CuAg2C3N3SeS2 [Cm] was studied in hybrid DFT (HSE06) (remark: doubtful: it includes the strain energy of another functional's geometry), where its CuAg2C3N3S3–CuAg2C3N3Se3 mixing energy (Cm endmembers as reference) equals -1.658 meV/atom.